| formula | case | theory | remark | result |
|---|---|---|---|---|
| reaction step from Zn(C2H5)2* and WO2Cl2* to Zn(C2H5)2Cl* and WO2Cl* on the W(110) facet | - | harmonic transition-state theory on optB88-vdW//rev-vdW-DF2 | the same calculation in rev-vdW-DF2 missed its lab check on barriers; a pose with a barely broken bond is lower; the path's real top is probably higher; only an estimate, as no saddle converged | log10 of the forward reaction rate per site in s⁻¹ at unit coverages and 200 °C -3.5; log10 of the forward reaction rate per site in s⁻¹ at unit coverages and 300 °C -0.6; log10 of the forward reaction rate per site in s⁻¹ at unit coverages and 400 °C 1.4 |
| reaction Ru(PhEt)(chd)* → Ru(chd)* + PhEt* on Ru(0001) precovered with 7.5 O per nm² | 1.59 nm² cell, PhEt: ethylbenzene, chd: 1,3-cyclohexadiene | harmonic transition-state theory on optB88-vdW//rev-vdW-DF2 | the same calculation in rev-vdW-DF2 missed its lab check on clean surfaces' barriers; may be too fast, as any rise to the separated fragments isn't counted | log10 of the rate constant of the forward reaction in s⁻¹ at 200 °C 0.8; log10 of the rate constant of the forward reaction in s⁻¹ at 300 °C 3.2; log10 of the rate constant of the forward reaction in s⁻¹ at 400 °C 4.8 |
| reaction IrCp(CO)2* + H* → Ir(CO)2* + CpH* on Ir(211) precovered with 5.5 H per nm² | 1.82 nm² cell | harmonic transition-state theory on RPBE//rev-vdW-DF2 | an adsorbate's ring lies on the surface, and has nearly left its metal; the barrier may be too low, as DFT didn't follow the whole path; only an estimate, as no saddle converged; may be too fast, as any rise to the separated fragments isn't counted | log10 of the forward reaction rate per site in s⁻¹ at unit coverages and 200 °C 2.7; log10 of the forward reaction rate per site in s⁻¹ at unit coverages and 300 °C 4.6; log10 of the forward reaction rate per site in s⁻¹ at unit coverages and 400 °C 6.0 |
| the reaction Al(CH3CH(CH2)CH3)(Me-amd)* → Al(Me-amd)* + CH3CH(CH2)CH3* on Al/Cu-terminated θ-CuAl2(101) | Me-amd: N,N'-dimethylacetamidinate | harmonic transition-state theory on rev-vdW-DF2 | this method missed its lab check on barriers | log10 of the rate constant of the forward reaction in s⁻¹ at 200 °C 6.2; log10 of the rate constant of the forward reaction in s⁻¹ at 300 °C 7.4; log10 of the rate constant of the forward reaction in s⁻¹ at 400 °C 8.3; base-10 logarithm of the per-site reverse rate constant in s⁻¹ at 300 °C and unit coverages 9.3 |
| reaction Si2Cl6* → 2 SiCl3* on Ni/Si-terminated NiSi(111) precovered with 0.6 iPr-dad per nm² | 1.54 nm² cell, iPr-dad: 1,4-diisopropyl-1,4-diazabutadiene | harmonic transition-state theory on rev-vdW-DF2 | this method missed its lab check on clean surfaces' barriers; only an estimate, as no saddle converged; may be too fast, as any rise to the separated fragments isn't counted | log10 of the rate constant of the forward reaction in s⁻¹ at 200 °C 7.6; log10 of the rate constant of the forward reaction in s⁻¹ at 300 °C 8.4; log10 of the rate constant of the forward reaction in s⁻¹ at 400 °C 9.0; log10 of the reactive sticking probability at 300 °C, assuming no blocking by the layer -3.2 |
| dissociation of adsorbed H2 into 2 adsorbed H atoms on Rh(211) at a Cl precoverage of 5.6 nm⁻² | 1.07 nm² cell | harmonic transition-state theory on r2SCAN+rVV10//rev-vdW-DF2 | the same calculation in rev-vdW-DF2 missed its lab check on clean surfaces' barriers; the slab's lower magnetic state isn't used | log10 of the rate constant of the forward reaction in s⁻¹ at 200 °C 13.0; log10 of the rate constant of the forward reaction in s⁻¹ at 300 °C 13.1; log10 of the rate constant of the forward reaction in s⁻¹ at 400 °C 13.1; base-10 logarithm of the per-site reverse rate constant in s⁻¹ at 300 °C and unit coverages 8.7; log10 of the reactive sticking probability at 300 °C, assuming no blocking by the layer 0.0 |
| the reaction TiCpCl3* + Si* → TiCpCl2* + SiCl* on Si/Ti-terminated C54-TiSi2(131) (axes a < b < c) | - | harmonic transition-state theory on r2SCAN+rVV10//rev-vdW-DF2 | the same calculation in rev-vdW-DF2 missed its lab check on barriers; the barrier may be too low, as DFT didn't follow the whole path | log10 of the forward reaction rate per site in s⁻¹ at unit coverages and 200 °C 4.7; log10 of the forward reaction rate per site in s⁻¹ at unit coverages and 300 °C 6.0; log10 of the forward reaction rate per site in s⁻¹ at unit coverages and 400 °C 6.9; base-10 logarithm of the per-site reverse rate constant in s⁻¹ at 300 °C and unit coverages 0.7 |
| dissociation of adsorbed SiH2Cl2 into adsorbed SiHCl2 and adsorbed H on the Si-terminated (011) surface of PtSi (b < a < c setting) precovered with 6.3 Cl per nm² | 1.58 nm² cell | harmonic transition-state theory on RPBE//rev-vdW-DF2 | the surface itself rearranges; the reactant is unbound in this method, so this means little | log10 of the rate constant of the forward reaction in s⁻¹ at 200 °C -7.3; log10 of the rate constant of the forward reaction in s⁻¹ at 300 °C -4.1; log10 of the rate constant of the forward reaction in s⁻¹ at 400 °C -1.8 |
| reaction Ni(iPr-amd)* → Ni(CH3CH(CH3)NC(CH3)NC(CH3)CH3)* + H* on Al-terminated NiAl(100) | iPr-amd: N,N'-diisopropylacetamidinate | harmonic transition-state theory on optB88-vdW//rev-vdW-DF2 | the same calculation in rev-vdW-DF2 missed its lab check on barriers; the barrier may be too low, as DFT didn't follow the whole path | log10 of the rate constant of the forward reaction in s⁻¹ at 200 °C 6.3; log10 of the rate constant of the forward reaction in s⁻¹ at 300 °C 7.5; log10 of the rate constant of the forward reaction in s⁻¹ at 400 °C 8.4; base-10 logarithm of the per-site reverse rate constant in s⁻¹ at 300 °C and unit coverages 3.6 |
| cyclo[CH(CH2CH3)CH2CH2CH2CH2](a) → cyclo[C(CH2CH3)CH2CH2CH2CH2](a) + H(a) step on a Ni2Al3(10-11) slab with Al termination | - | harmonic transition-state theory on r2SCAN+rVV10//rev-vdW-DF2 | the same calculation in rev-vdW-DF2 missed its lab check on barriers | log10 of the rate constant of the forward reaction in s⁻¹ at 200 °C -3.0; log10 of the rate constant of the forward reaction in s⁻¹ at 300 °C -0.3; log10 of the rate constant of the forward reaction in s⁻¹ at 400 °C 1.6; base-10 logarithm of the per-site reverse rate constant in s⁻¹ at 300 °C and unit coverages -3.0; log₁₀ of the surface reaction probability per collision from the gas phase at 300 °C -12.1 |
| CHNH2* → CNH2* + H* on the Mo/Si-terminated (110) surface of tetragonal MoSi2 | - | harmonic transition-state theory on RPBE//rev-vdW-DF2 | - | log10 of the rate constant of the forward reaction in s⁻¹ at 200 °C 7.8; log10 of the rate constant of the forward reaction in s⁻¹ at 300 °C 8.7; log10 of the rate constant of the forward reaction in s⁻¹ at 400 °C 9.4; base-10 logarithm of the per-site reverse rate constant in s⁻¹ at 300 °C and unit coverages 6.1 |
| the reaction Ta(N(CH3)2)5(NH2)* → Ta(HN(CH3)2)(N(CH3)2)4(NH)* on N-terminated ε-TaN(10-11) | - | harmonic transition-state theory on RPBE//rev-vdW-DF2 | only an estimate, as no saddle converged; further bonds break past the saddle | log10 of the rate constant of the forward reaction in s⁻¹ at 200 °C -1.5; log10 of the rate constant of the forward reaction in s⁻¹ at 300 °C 0.9; log10 of the rate constant of the forward reaction in s⁻¹ at 400 °C 2.6; common logarithm of the rate constant of the back reaction in s⁻¹ at 300 °C -5.3 |